Computed values

intermetallic TiNbCuAl3 (R3m) was studied in HISS, where its average DOS within approximately ±0.4 eV of the Fermi level equals 0.391 states/eV per atom.
intermetallic Cr2Ni5Pt (I4/mmm) was studied in v2-sregTM, where its average DOS within approximately ±0.4 eV of the Fermi level equals 1.152 states/eV per atom and its maximum spin magnetic moment on a single atom equals 2.532 μB.
Within r2SCAN+D3(BJ)-ATM, KRb3F8 (potassium rubidium fluoride) (Immm) (remark: doubtful: the average over energy may be far from the value at the Fermi level itself, and can even change the other way) is found to have an average DOS within approximately ±0.4 eV of the Fermi level of 0.871 states/eV per atom.
Within HSE03, CrPt2Ni (P4/mmm) is found to have an average DOS within approximately ±0.4 eV of the Fermi level of 0.546 states/eV per atom, a degree of spin polarisation around E_F of 5.83 % and a maximum spin magnetic moment on a single atom of 3.428 μB.
Within r2SCAN, Ca6MgCd3Ga2 (I4mm) is found to have an average DOS within approximately ±0.4 eV of the Fermi level of 0.572 states/eV per atom.
TaHfSeTe3 (P1) was studied in rVV10, where its average DOS within approximately ±0.4 eV of the Fermi level equals 0.523 states/eV per atom and its highest Γ-point phonon frequency of the simulation cell equals 200.9 cm-1.
HfScB4 (hafnium scandium boride) (P6/mmm) (superlattice with 2/2 periodicity) was studied in r2SCAN+rVV10, where its average DOS within approximately ±0.4 eV of the Fermi level equals 0.188 states/eV per atom.
intermetallic CdSc2In (C2/m) was studied in AM05, where its average DOS within approximately ±0.4 eV of the Fermi level equals 0.802 states/eV per atom.
Within r2SCAN+rVV10, FeNiCo2Ge8 (iron nickel cobalt germanide) (Immm) is found to have an average DOS within approximately ±0.4 eV of the Fermi level of 0.403 states/eV per atom.
Within r2SCAN+rVV10, intermetallic Mg2RuIn3 (R-3m) is found to have an average DOS within approximately ±0.4 eV of the Fermi level of 0.394 states/eV per atom.
Within PBEsol, intermetallic Ca2PdIn (Cmmm) is found to have an average DOS within approximately ±0.4 eV of the Fermi level of 0.511 states/eV per atom.
intermetallic Au2Ag2In3Sn5 (Fmm2) was studied in TM, where its average DOS within approximately ±0.4 eV of the Fermi level equals 0.392 states/eV per atom.
Hf3MoSi2 (P2/m) was studied in r2SCAN (remark: doubtful: the average over energy may be far from the value at the Fermi level itself, and can even change the other way), where its average DOS within approximately ±0.4 eV of the Fermi level equals 0.550 states/eV per atom.
Within HSE06, La3YSc4Sb4 (lanthanum yttrium scandium antimonide) (I4mm) (strained +1.8% in shear between [001] and [100]) is found to have an average DOS within approximately ±0.4 eV of the Fermi level of 0.681 states/eV per atom, an E(ε) − E(0) of 1.030 meV/atom and a shear stress τ of 0.663 GPa.
Within HSE06, TiVGe (titanium vanadium germanide) (P4/nmm) is found to have an average DOS within approximately ±0.4 eV of the Fermi level of 0.392 states/eV per atom.
SnTeSe (P1) was studied in vdW-DF3-opt2, where its average DOS within approximately ±0.4 eV of the Fermi level equals 0.500 states/eV per atom.
intermetallic V3Cr (Fm-3m) was studied in r2SCAN+rVV10, where its average DOS within approximately ±0.4 eV of the Fermi level equals 1.339 states/eV per atom and its mixing enthalpy (reference states: V and Cr, both in space group Im-3m) equals -28.60 meV/atom.
Within rMS-RPBEl, fluorite-type PtAl2 (Fm-3m) (remark: doubtful) is found to have an average DOS within approximately ±0.4 eV of the Fermi level of 0.342 states/eV per atom.
intermetallic Hf3ZrMo6Cr2 (R3m) was studied in PBEsol, where its average DOS within approximately ±0.4 eV of the Fermi level equals 0.649 states/eV per atom, its polycrystalline shear modulus in the Voigt-Reuss-Hill approximation equals 67.82 GPa, its VRH Young's modulus equals 183.4 GPa, its highest Γ-point phonon frequency of the simulation cell equals 347.0 cm-1, its E_mix (ref. Hf2Mo3Cr and Zr2Mo3Cr, both R-3m) equals -0.282 meV/atom and its Poisson's ratio (Hill) equals 0.352.
LiAgO (Cmmm) was studied in PBEsol, where its average DOS within approximately ±0.4 eV of the Fermi level equals 0.104 states/eV per atom, its polycrystalline shear modulus in the Voigt-Reuss-Hill approximation equals 39.13 GPa, its VRH Young's modulus equals 102.2 GPa, its highest Γ-point phonon frequency of the simulation cell equals 623.7 cm-1, its Poisson's ratio (Hill) equals 0.306 and its polycrystalline longitudinal elastic wave velocity v_l equals 4.797 km/s.
BaSrMg2Si2 (barium strontium magnesium silicide) (P4mm) was studied in optB86b-vdW, where its average DOS within approximately ±0.4 eV of the Fermi level equals 0.156 states/eV per atom.
Sn13C (tin carbide) (I-4m2) was studied in LDA, where its average DOS within approximately ±0.4 eV of the Fermi level equals 0.173 states/eV per atom.
Within optB86b-vdW, intermetallic Ti3WAl2 (P4/mmm) is found to have an average DOS within approximately ±0.4 eV of the Fermi level of 0.742 states/eV per atom.
Within HISS, PtAu2Hg (Cmm2) is found to have an average DOS within approximately ±0.4 eV of the Fermi level of 0.240 states/eV per atom.
Within HSE06, intermetallic LaAu4 (I4/mmm) is found to have an average DOS within approximately ±0.4 eV of the Fermi level of 0.311 states/eV per atom.
VHfWC3 (vanadium hafnium tungsten carbide) (P-3m1) was studied in TM, where its average DOS within approximately ±0.4 eV of the Fermi level equals 0.401 states/eV per atom.
Pt2GeSi (Pmn2_1) (at the lattice parameters of Ni2GeSi) was studied in PBEsol, where its average DOS within approximately ±0.4 eV of the Fermi level equals 0.205 states/eV per atom.
Within HSE06, Ca2O2BrCl2 (C2/m) is found to have an average DOS within approximately ±0.4 eV of the Fermi level of 0.324 states/eV per atom and a highest Γ-point phonon frequency of the simulation cell of 1135 cm-1.
intermetallic Sr2Ag8ZnHg (P-6m2) was studied in PBEsol, where its average DOS within approximately ±0.4 eV of the Fermi level equals 0.377 states/eV per atom.
Ga2La4Si3Ge3 (C2) was studied in HISS, where its average DOS within approximately ±0.4 eV of the Fermi level equals 0.300 states/eV per atom.
intermetallic Pt4Pd4MgCd (C2/m) was studied in LAK, where its average DOS within approximately ±0.4 eV of the Fermi level equals 0.898 states/eV per atom.
Within HSE06, NiYSe (Amm2) is found to have an average DOS within approximately ±0.4 eV of the Fermi level of 0.402 states/eV per atom, a polycrystalline shear modulus in the Voigt-Reuss-Hill approximation of 61.58 GPa, a VRH Young's modulus of 156.2 GPa, a highest Γ-point phonon frequency of the simulation cell of 275.6 cm-1, a Poisson's ratio (Hill) of 0.269 and a polycrystalline longitudinal elastic wave velocity v_l of 5.272 km/s.